Al2AsP (space group P3m1) (+2% (0001) biaxial strain) was studied in PBE, where its calculated band gap equals 1.56 eV. SSe3W2 (space group Pmn2_1) (shear strain of +1.8% between the [100] and [010] directions) was studied in rev-vdW-DF2, where its calculated band gap equals 0.94 eV.